Computed values

formula, symmetry, case, functional, remark, phonon frequency at 50% cumulative lattice thermal conductivity [THz], phonon mean free path at 50% cumulative thermal conductivity [nm]
zincblende Ge0.5Si0.5, "F-43m, no. 216", "N interstitial defect (N_i), ordered model, q = +1, n_def = 1×10²⁰ cm⁻³, T = 300 K, BTE-RTA without phonon-carrier scattering", r²SCAN + T-matrix and Boltzmann transport, "this method missed its lab check on dopants that give free carriers; rough, as its electronic state depends on the k-points; the real, disordered material conducts heat much less well", 2.0, 140
hexagonal gallium(III) nitride, -, "Ta interstitial defect (Ta_i), defects of charge +3 at 1×10²⁰ cm⁻³, 300 K, single-mode relaxation time approximation, no scattering by free electrons or holes", PBEsol (partly with r²SCAN force constants) + T-matrix and Boltzmann transport, "the same calculation in r2SCAN missed its lab check on dopants that give free carriers; the defect's scattering is probably a little low; rough, as a distortion around the defect is nearly unstable", 2.7, 63